indium gallium oxide (amorphous, 1 In per 2 Ga), Ga atom (with a share of the trapped electrons; neighbours O at 1.84, 1.89 and 1.94 Å; nearest metal In at 2.74 Å; 1.8 Å from the defect) at an O vacancy (charge 0; the missing O was bonded to 2 In and 1 Ga; nearest metals In at 1.8 Å, Ga at 1.8 Å, In at 2.5 Å, Ga at 3.6 Å and Ga at 3.6 Å) by HSE06 ΔSCF on r2SCAN geometries (remark: not checked against measurements; a learned potential made the glass) -> core-level Ga 2p binding-energy shift (relative to its element's mean in the defect-free film) -0.48 eV
Ga2O3 in the amorphous phase, Ga atom (neighbours O at 1.90, 1.90, 1.93, 2.01 and 2.03 Å; nearest metal Ga at 2.86 Å; 3.57 Å from the defect) at an O vacancy (charge +2; the missing O was bonded to 3 Ga; nearest metals Ga at 1.4 Å, Ga at 2.0 Å, Ga at 2.3 Å, Ga at 2.7 Å and Ga at 3.3 Å) by HSE06 ΔSCF on r2SCAN geometries (remark: not checked against measurements; a learned potential made the glass; without the cell's charged background, about 0.2 eV higher per unit of positive charge) -> core-level Ga 2p binding-energy shift (relative to its element's mean in the defect-free film) -0.06 eV